Computed values

Formula & Space group & Functional & ΔH_f [eV atom⁻¹] \\
\hline
KSi2N3 & Cmc2_1 & DFT-r2SCAN & -1.11 \\